- Cu$_{6}$CoGeS$_{8}$ (F$\bar{4}$3m, #216): r2SCAN Cu 3d partial density of states at the Fermi level per eV per Cu atom 0.56, Co 3d partial density of states at the Fermi level per eV per Co atom 0.98, Ge 4s partial density of states at the Fermi level per eV per Ge atom 0.005, Ge 4p partial density of states at the Fermi level per eV per Ge atom 0.024, S 3p partial density of states at the Fermi level per eV per S atom 0.58
- TiNiB (Cmcm, #63): r2SCAN Ti 3d partial density of states at the Fermi level per eV per Ti atom 0.71, Ni 3d partial density of states at the Fermi level per eV per Ni atom 0.69, B 2p partial density of states at the Fermi level per eV per B atom 0.15
- BaCu6P2 (P4/mmm): r2SCAN Ba 5d partial density of states at the Fermi level per eV per Ba atom 0.21, Cu 3d partial density of states at the Fermi level per eV per Cu atom 0.13, P 3p partial density of states at the Fermi level per eV per P atom 0.43
- Zr$_{2}$Pd$_{4}$Cu$_{3}$ (C2/m, #12): r2SCAN Zr 4d partial density of states at the Fermi level per eV per Zr atom 0.86, Pd 4d partial density of states at the Fermi level per eV per Pd atom 0.17, Cu 3d partial density of states at the Fermi level per eV per Cu atom 0.099
- V$_{4}$GaSnN$_{2}$ (P$\bar{6}$m2, #187): r2SCAN V 3d partial density of states at the Fermi level per eV per V atom 0.86, Ga 4s partial density of states at the Fermi level per eV per Ga atom 0.012, Ga 4p partial density of states at the Fermi level per eV per Ga atom 0.14, Sn 5s partial density of states at the Fermi level per eV per Sn atom 0.018, Sn 5p partial density of states at the Fermi level per eV per Sn atom 0.15, N 2p partial density of states at the Fermi level per eV per N atom 0.11
- Zr$_{6}$Ru$_{5}$Al$_{7}$ (P6$_{3}$/mcm, #193): r2SCAN Zr 4d partial density of states at the Fermi level per eV per Zr atom 0.79, Ru 4d partial density of states at the Fermi level per eV per Ru atom 0.53, Al 3p partial density of states at the Fermi level per eV per Al atom 0.37
- UPSe (P4/nmm): r2SCAN U 6d partial density of states at the Fermi level per eV per U atom 0.13, U 5f partial density of states at the Fermi level per eV per U atom 1.50, P 3p partial density of states at the Fermi level per eV per P atom 0.15, Se 4p partial density of states at the Fermi level per eV per Se atom 0.068
- LaCoGa (C2/m, #12): r2SCAN La 5d partial density of states at the Fermi level per eV per La atom 0.29, La 4f partial density of states at the Fermi level per eV per La atom 0.079, Co 3d partial density of states at the Fermi level per eV per Co atom 0.82, Ga 4s partial density of states at the Fermi level per eV per Ga atom 0.018, Ga 4p partial density of states at the Fermi level per eV per Ga atom 0.47
- ScHfAu$_{4}$ (P4/mmm, #123): r2SCAN Sc 3d partial density of states at the Fermi level per eV per Sc atom 0.27, Hf 5d partial density of states at the Fermi level per eV per Hf atom 0.56, Au 5d partial density of states at the Fermi level per eV per Au atom 0.029
- Mn$_{3}$Pd$_{6}$Zn (P$\bar{1}$, #2): r2SCAN Mn 3d partial density of states at the Fermi level per eV per Mn atom 0.20, Pd 4d partial density of states at the Fermi level per eV per Pd atom 0.19, Zn 3d partial density of states at the Fermi level per eV per Zn atom 0.006
- Ba$_{2}$IrPt$_{3}$Sb$_{4}$ (P$\bar{4}$m2, #115): r2SCAN Ba 5d partial density of states at the Fermi level per eV per Ba atom 0.48, Ir 5d partial density of states at the Fermi level per eV per Ir atom 1.10, Pt 5d partial density of states at the Fermi level per eV per Pt atom 0.36, Sb 5s partial density of states at the Fermi level per eV per Sb atom 0.073, Sb 5p partial density of states at the Fermi level per eV per Sb atom 0.44
- Cu$_{5}$Ag (Cmmm, #65): r2SCAN Cu 3d partial density of states at the Fermi level per eV per Cu atom 0.099, Ag 4d partial density of states at the Fermi level per eV per Ag atom 0.059
- Ni$_{3}$InGe$_{2}$ (P6/mmm, #191): r2SCAN Ni 3d partial density of states at the Fermi level per eV per Ni atom 0.29, In 5s partial density of states at the Fermi level per eV per In atom 0.038, In 5p partial density of states at the Fermi level per eV per In atom 0.15, Ge 4s partial density of states at the Fermi level per eV per Ge atom 0.029, Ge 4p partial density of states at the Fermi level per eV per Ge atom 0.22
- La$_{8}$Mg$_{2}$Zn (C2/m, #12): r2SCAN La 5d partial density of states at the Fermi level per eV per La atom 1.04, La 4f partial density of states at the Fermi level per eV per La atom 0.11, Zn 3d partial density of states at the Fermi level per eV per Zn atom 0.011
- YCu2Se3 (C2/m): r2SCAN Y 4d partial density of states at the Fermi level per eV per Y atom 0.21, Cu 3d partial density of states at the Fermi level per eV per Cu atom 0.63, Se 4p partial density of states at the Fermi level per eV per Se atom 0.73
- HfNbMo (I4mm, #107): r2SCAN Hf 5d partial density of states at the Fermi level per eV per Hf atom 0.97, Nb 4d partial density of states at the Fermi level per eV per Nb atom 1.09, Mo 4d partial density of states at the Fermi level per eV per Mo atom 1.23